DFT results

compound & space group & functional & result \\
\hline
Zn$_{3}$Ba$_{4}$Si$_{5}$ & P-6m2 & r2SCAN meta-GGA & shear modulus 30.6 GPa; Young's modulus 75.5 GPa; Poisson ratio 0.23; density 4.62 g/cm³; hydrostatic bulk modulus 47.2 GPa; universal anisotropy index 0.05 \\
Bi$_{2}$Pb$_{2}$S$_{5}$ & P-3m1 & HSE06 hybrid DFT & theoretical band gap 1.3 eV \\